| compound | system | functional | remark | charge-state transition level (−2/0) under the CBM [eV] |
|---|---|---|---|---|
| O at an interstitial site in low-density amorphous InGaZnO4, ρ = 5.24 g cm⁻³ | at a site where it rests at charge 0 as a peroxide ion, with O bonded to Ga at 1.93 Å, In at 2.14 Å, and O bonded to In at 2.24 Å, Zn at 2.31 Å, In at 2.31 Å | r2SCAN | a learned potential made the glass; not checked against measurements, and a related check on crystals missed; the RPA puts such levels lower in energy; one site in one model | 0.63 |